Compound & Symmetry & Case & Functional & Remark & Result \\
\hline
H$_{6}$SeSBr$_{2}$ & R3m & - & LDA & doubtful: it relaxed to a cell whose proportions differ from the given one's by over 8% & hole mass (harmonic mean over directions) 0.643 m_e; shear modulus (Hill average) 10.04 GPa; Young's modulus (Hill average) 26.10 GPa; elastic constant C11 52.67 GPa; elastic constant C12 16.99 GPa; elastic constant C13 15.99 GPa \\
Sr$_{2}$CaPbSe$_{4}$ & P2/m & bismuth substituting for lead, 1 out of 4 & LDA & doubtful: it includes the strain energy of another functional's geometry & substitution energy 1.81 eV \\
VMo$_{6}$ & R-3m & (10-11) surface plane, 3.7 Å thick & PBEsol & - & surface energy 3.38 J/m² \\
NaTl$_{3}$Br$_{4}$ & Cmmm & neutral sodium monovacancy, 32-site supercell & HSE06 & - & calculated gap between filled and empty levels 0.000 eV \\
Cs$_{2}$K$_{2}$CdP$_{2}$ & R-3m & - & HSE06 & - & volume 41.4 Å³ per atom \\
YAgAl & P-62m & (10-10) surface plane, 6.2 Å thick & r²SCAN+SOC & doubtful & density of states within about 0.2 eV of the Fermi level 0.777 states/eV per atom \\
InGa$_{3}$TeSe$_{3}$ & Cm & - & MACE-MPA-0+D3(BJ) (machine-learned potential) & - & volume 26.9 Å³ per atom \\
BaS3 & Aea2 & - & PBEsol & - & shear modulus (Hill average) 6.00 GPa; Young's modulus (Hill average) 16.87 GPa; Poisson's ratio (Hill average) 0.406; longitudinal speed of sound in a polycrystal 3.249 km/s; transverse speed of sound in a polycrystal 1.293 km/s; elastic Debye temperature 145.4 K \\
copper gallium telluride (CuGaTe$_{2}$) & P3m1 & (11-20) surface plane, 6.4 Å thick & PBEsol & - & electron affinity 4.48 eV \\
hexagonal tungsten carbide & P-6m2 & ruthenium substituting for tungsten, 1 out of 18 & PBEsol & - & density of states within about 0.4 eV of the Fermi level 0.134 states/eV per atom \\
Mo$_{2}$ZnO$_{4}$ & P-1 & neutral molybdenum monovacancy (site 2 of 2), 42-atom supercell, referenced to the pure elements & PBEsol & - & formation energy 1.02 eV \\
chromium pentafluoride (CrF$_{5}$) & C2/c & - & HLE17 & - & calculated widest gap near the Fermi level 0.498 eV; calculated gap between filled and empty levels 0.391 eV \\
Hf12TiAl3 & P4/mmm & neutral Hf vacancy (site 5 of 5), 32-atom cell & PBEsol & - & density of states within about 0.4 eV of the Fermi level 1.008 states/eV per atom \\
Zn$_{7}$S$_{4}$Te$_{3}$ & R3m & - & HSE06 & - & calculated widest gap near the Fermi level 1.147 eV; calculated gap between filled and empty levels 1.147 eV \\
Fe$_{2}$Zr$_{3}$Si$_{4}$ & - & thin film exposing the (010) face, ~8 Å thick, indexed on the ordered crystal's axes & HISS & - & calculated band gap 0.00 eV \\
Ag$_{6}$Mo$_{2}$O$_{7}$F$_{3}$Cl & P3m1 & neutral fluorine monovacancy, 38-atom supercell, referenced to the pure elements & rMS-RPBEl & doubtful: it includes the strain energy of another functional's geometry & formation energy 3.91 eV \\
HfZrGe$_{2}$O$_{8}$ & Pm & neutral hydrogen interstitial, 24-atom supercell, referenced to the pure elements & r2SCAN & - & formation energy 1.46 eV \\
C$_{2}$NH$_{8}$Br & P2$_{1}$/m & selenium substituting for bromine, 1 out of 4 & HSE06+D3 & - & calculated widest gap near the Fermi level 3.398 eV; calculated gap between filled and empty levels 1.722 eV; net spin moment of the cell 1 μB; largest spin moment on one atom 0.527 μB \\
YbRu$_{2}$Ge$_{2}$ & I4/mmm & (100) surface plane, 4.2 Å thick & LDA & - & work function 4.59 eV \\
TiNi$_{3}$Zn$_{2}$ & P4/mmm & (110) surface plane, 3.8 Å thick & GAM & doubtful: it includes the strain energy of another functional's geometry & surface energy 1.73 J/m² \\
AcZnAsO & P4/nmm & - & TASK & - & electron effective mass 0.23 electron masses \\
Hf2ZrAl & P4/mmm & neutral Zr vacancy, 32-atom cell, from the pure elements & r2SCAN & - & formation energy 2.40 eV \\
LaAu6 & C2/c & (010) surface, 7.8 Å film & HSE06 & - & calculated band gap 0.00 eV \\
La$_{3}$ScO & Pm-3m & neutral hydrogen interstitial, 35-atom supercell, referenced to the pure elements & r²SCAN-L & doubtful: it includes the strain energy of another functional's geometry & formation energy -0.74 eV \\
InAl$_{4}$AsPSb$_{3}$ & Cm & - & HSE06 & - & energy of mixing from InAl4As2Sb3 and InAl4P2Sb3 in the Cm structure 0.459 meV/atom \\
ScAgGa & Immm & - & BEEF-vdW & doubtful: it includes the strain energy of another functional's geometry & formation energy -0.35 eV per atom \\
Ti$_{7}$Ni$_{3}$ & P6$_{3}$mc & - & BLYP & doubtful: it includes the strain energy of another functional's geometry & formation energy -0.23 eV per atom \\
Au$_{4}$Cu$_{4}$Ge & I4/mmm & - & PET-MAD-S 1.6 (machine-learned potential) & - & formation energy 0.07 eV per atom \\
Cd$_{2}$Mg$_{5}$ZnTe$_{8}$ & Amm2 & - & PET-OMat-S (machine-learned potential) & - & shear modulus (Hill average) 12.77 GPa; Young's modulus (Hill average) 34.14 GPa; highest zone-centre vibration of the computed cell 261.5 cm⁻¹; energy of mixing from CdZn3Te4 and CdMg3Te4 in the Pmm2 structure 4.011 meV/atom; Poisson's ratio (Hill average) 0.336; longitudinal speed of sound in a polycrystal 3.458 km/s \\
TiPt2Se3Te3 & P3m1 & Bi substituting for Te (site 3 of 3), 1 in 12 & SevenNet-l3i5 (machine-learned potential) & doubtful: it includes the strain energy of another functional's geometry & substitution energy 0.00 eV \\
Ca$_{2}$LaZn$_{2}$Ga$_{2}$ & R-3m & (11-20) surface plane, 11.1 Å thick & SG4 & doubtful: the cells may differ in a second way, such as a distortion that only some of them made, so their differences needn't come from the stated change & work function 3.29 eV \\
ZrPd$_{6}$Bi & P4/mmm & neutral palladium-on-bismuth antisite, 32-site supercell & r2SCAN & - & density of states within about 0.4 eV of the Fermi level 0.386 states/eV per atom \\